Calculated properties

LaIrSiP in P4/nmm, #129; r²SCAN; interband ε2 at 3 eV: 12; interband ε2 at 5 eV: 9.0
Y6C2S in C2/m, #12; r²SCAN; Re εr at 633 nm wavelength: 0.55; imaginary part of the dielectric constant at a wavelength of 633 nm: 8.5
Rb2WI2Br4 in I4/mmm; r2SCAN+U+rVV10; mean Bader atomic volume of rubidium: 29.5 Å^3; mean Bader atomic volume of tungsten: 15.0 Å^3; mean Bader atomic volume of iodine: 45.9 Å^3; mean Bader atomic volume of bromine: 37.5 Å^3
Pr2Ta3O8Se2 in Pnnm, #58; r2SCAN shifted to the HSE06 gap (remark: 4f levels left out); computed onset–gap separation (E_onset − E_gap): 0.36 eV; energy at which direct absorption first reaches 10 per micrometre: 3.16 eV; direct absorption coefficient at 589 nm: 0.43 per μm; ideal solar cell efficiency η (thickness L = 0.5 μm, direct absorption): 13.2 %
Li2SrCu2As2 in R-3m; r²SCAN; D(EF): 0.11 per eV per atom
Ba2CrTaSe6 in C2/m, #12; HSE; computed lowest direct bandgap: 1.18 eV; bandgap calculated with spin–orbit coupling (SOC): 1.01 eV
Ag2TeI4 in I4/m, #87; r2SCAN+rVV10 shifted to the HSE06 gap; computed onset–gap separation (E_onset − E_gap): 0.28 eV; energy at which direct absorption first reaches 10 per micrometre: 2.78 eV; direct absorption coefficient at 589 nm: 0.00 per μm; ideal solar cell efficiency η (thickness L = 0.5 μm, direct absorption): 10.3 %
CaZrTiIr2 in I-4m2, #119; r²SCAN; zirconium 4d occupation number per atom: 3.1; centroid of the occupied Zr 4d PDOS (EF = 0): -2.62 eV; titanium 3d occupation number per atom: 2.8; centroid of the occupied Ti 3d PDOS (EF = 0): -2.06 eV; iridium 5d occupation number per atom: 8.1; centroid of the occupied Ir 5d PDOS (EF = 0): -3.08 eV